Calculated properties

## amorphous InGaZnO4 with a low mass density of 5.24 g cm⁻³, O atom (bonded to 2 In and 1 Ga at 1.82 to 2.29 Å), defect-free, melt-quenched sample 3
LAK on r2SCAN geometries results
remark: such values missed their lab check; a learned potential made the glass
C_Q(¹⁷O): 3.99 MHz

## a-SiO2 (4.1 OH/nm²), (cyclopentadienyl)indium adsorbed, 1.45 nm² of surface per supercell
r2SCAN+rVV10 results
remark: one patch of a glass that a learned potential made; the reference surface relaxed to a lower form; the slab has a lower form
shortest C–H distance between the molecule and the surface (C in the molecule, H in the surface): 2.05 Å
Q_Bader(adsorbate): 0.09 e